First-principles data

| formula | space group | system | functional | remark | result |
|---|---|---|---|---|---|
| diplatinum silicide | I4/mmm | suspended 0.92 nm diameter [110]-oriented nanowire, 24 atoms per repeat, as Pt16Si8, 300 K, current along the wire | PBEsol + non-self-consistent spin-orbit coupling on rescaled r2SCAN geometries | not checked against measurements; gapped, so only thermal carriers conduct and the value is very unsure | ballistic conductance G<sub>b</sub> 1.08 G₀; ballistic conductance per unit cross-sectional area 0.127 ×10¹⁵ S/m²; ratio of ballistic conductance per cross-sectional area to that of the bulk 0.247; σ/σ<sub>bulk</sub> in the constant relaxation time approximation with τ = τ<sub>bulk</sub> 0.0652 |
| Pd<sub>2</sub>Al<sub>3</sub> | P-3m1 | suspended 0.64 nm diameter [10-10]-oriented nanowire, 15 atoms per repeat, as Al9Pd6, 300 K, current along the wire | RPBE on rescaled r2SCAN geometries | not checked against measurements; partly reconstructed from the ideal cut | ballistic conductance G<sub>b</sub> 3.52 G₀; ballistic conductance per unit cross-sectional area 0.813 ×10¹⁵ S/m²; ratio of ballistic conductance per cross-sectional area to that of the bulk 1.45; σ/σ<sub>bulk</sub> in the constant relaxation time approximation with τ = τ<sub>bulk</sub> 0.814 |
| Cu<sub>3</sub>Al | Pmmn | suspended 0.63 nm diameter [100]-oriented nanowire, with the a axis shorter than b, 11 atoms per repeat, as Al3Cu8, 300 K, current along the wire | PBEsol on rescaled r2SCAN geometries | not checked against measurements | ballistic conductance G<sub>b</sub> 4.68 G₀; ballistic conductance per unit cross-sectional area 1.15 ×10¹⁵ S/m²; ratio of ballistic conductance per cross-sectional area to that of the bulk 1.09; σ/σ<sub>bulk</sub> in the constant relaxation time approximation with τ = τ<sub>bulk</sub> 1.02 |
| nickel monosilicide | Pnma | suspended 2.04 nm diameter [010]-oriented nanowire, 92 atoms per repeat, as Ni46Si46, 300 K, current along the wire | PBEsol on rescaled r2SCAN geometries | not checked against measurements | ballistic conductance G<sub>b</sub> 18.7 G₀; ballistic conductance per unit cross-sectional area 0.445 ×10¹⁵ S/m²; ratio of ballistic conductance per cross-sectional area to that of the bulk 0.771; σ/σ<sub>bulk</sub> in the constant relaxation time approximation with τ = τ<sub>bulk</sub> 0.337 |
| ScAl | Pm-3m | suspended 0.58 nm diameter [111]-oriented nanowire, 8 atoms per repeat, as Al4Sc4, 300 K, current along the wire | DFT-r2SCAN | not checked against measurements; partly reconstructed from the ideal cut; magnetic here, unlike the bulk, perhaps spuriously | ballistic conductance G<sub>b</sub> 1.13 G₀; ballistic conductance per unit cross-sectional area 0.333 ×10¹⁵ S/m²; ratio of ballistic conductance per cross-sectional area to that of the bulk 0.874; σ/σ<sub>bulk</sub> in the constant relaxation time approximation with τ = τ<sub>bulk</sub> 0.793; majority-spin fraction of the ballistic conductance 56 % |
| Pd2Si | P-62m | free-standing 0.96 nm diameter [2-1-10] nanowire, 33 atoms per repeat, as Pd22Si11, 300 K, current along the wire | PBEsol on rescaled r2SCAN geometries | not checked against measurements; partly reconstructed from the ideal cut; very sensitive to the Fermi level | ballistic conductance G<sub>b</sub> 3.36 G₀; ballistic conductance per unit cross-sectional area 0.366 ×10¹⁵ S/m²; ratio of ballistic conductance per cross-sectional area to that of the bulk 1.04; σ/σ<sub>bulk</sub> in the constant relaxation time approximation with τ = τ<sub>bulk</sub> 0.398 |
| Ni2Al3 | P-3m1 | free-standing 0.59 nm diameter [0001] nanowire, 10 atoms per repeat, as Al6Ni4, 300 K, current along the wire | RPBE on rescaled r2SCAN geometries | not checked against measurements; gapped, so only thermal carriers conduct and the value is very unsure | ballistic conductance G<sub>b</sub> 0.319 G₀; ballistic conductance per unit cross-sectional area 0.0863 ×10¹⁵ S/m²; ratio of ballistic conductance per cross-sectional area to that of the bulk 0.192; σ/σ<sub>bulk</sub> in the constant relaxation time approximation with τ = τ<sub>bulk</sub> 0.0633 |
| TaN | Fm-3m | free-standing 0.61 nm diameter [100] nanowire, 12 atoms per repeat, as Ta6N6, 300 K, current along the wire | RPBE on rescaled r2SCAN geometries | not checked against measurements; partly reconstructed from the ideal cut | ballistic electrical conductance for a chemical potential shift of -0.2 eV 5.59 G₀; ballistic electrical conductance for a chemical potential shift of -0.1 eV 5.19 G₀; ballistic electrical conductance for a chemical potential shift of +0.1 eV 5.18 G₀; ballistic electrical conductance for a chemical potential shift of +0.2 eV 5.01 G₀ |